Simulation summary

DFT-r2SCAN gives tetragonal Ti4VGa3 (No. 140) a mean net atomic charge of Ti from Bader analysis of 1.08 e, a mean net atomic charge of V from Bader analysis of 0.40 e and a mean net atomic charge of Ga from Bader analysis of -1.57 e.
DFT-r2SCAN gives orthorhombic ScTi5Pd6 (No. 71) a mean net atomic charge of Sc from Bader analysis of 1.56 e, a mean net atomic charge of Ti from Bader analysis of 1.24 e and a mean net atomic charge of Pd from Bader analysis of -1.29 e.
DFT-r2SCAN gives tetragonal Au4Zn (No. 87) a mean net atomic charge of Au from Bader analysis of -0.18 e and a mean net atomic charge of Zn from Bader analysis of 0.73 e.
r2SCAN+rVV10 gives rhombohedral FrPt2Te3 (No. 166) a mean net atomic charge of Fr from Bader analysis of 0.79 e, a mean net atomic charge of Pt from Bader analysis of -0.46 e and a mean net atomic charge of Te from Bader analysis of 0.04 e.